First-principles data

Within DFT (PBEsol), an Ag3Cd(100) slab in Pnnm (10.0 Å thick layer) is found to have a surface energy γ of 1.01 J m⁻².